Computed values

SiIn in P63mc / PBE+D3(BJ) / density of states within about 0.2 eV of the Fermi level: 0.447 states/eV per atom / mean Fermi velocity: 8.148 10⁵ m/s